Simulation summary

crystal & case & method & remark & Zn 2p3/2 core-level shift with respect to the substrate line [eV] \\
\hline
bare amorphous InGaZnO4 & surface Zn atom (bonded to 3 O, and to Cl of the adsorbate; 1.7 Å below the adsorbate-free surface's top heavy atom) beside reacted SiCl4 (split into Cl3Si (on O and Zn) and Cl (on Ga)), coverage 0.86 per nm² & HSE06 ΔSCF on r2SCAN+rVV10 geometries & its lab check passed, but had no case like this; one small patch, and a learned potential made the glass; other products may be lower & 0.49 \\
hydroxyl-covered wurtzite-type ZnO(0001) bearing 5.6 bridge-bonded OH groups per square nanometer & surface Zn atom (bonded to 3 O, and to Cl of the adsorbate; 1.3 Å below the adsorbate-free surface's top heavy atom; one of 2 alike) beside the adsorbed product of the step O-H* + HfCl4 → O-HfCl3* + HCl, θ = 0.92 nm⁻² & PBEsol ΔSCF on r2SCAN+rVV10 geometries & its lab check passed, but had no case like this; the slab has an unscreened polarization field; the slab's own field lowers the top's lines by roughly 0.2 eV against the substrate's; the product may have lower forms & 0.25 \\